Calculated properties

WC run on monoclinic Sr₄O₂I₃Br (Cm) (remark: doubtful) finished: harmonic mean of the directional hole effective masses = 1.074 m0
PBEsol+D4+SOC run on tetragonal Ra₂SeF₂ (I4/mmm) (remark: doubtful) finished: harmonic mean of the directional hole effective masses = 0.917 m0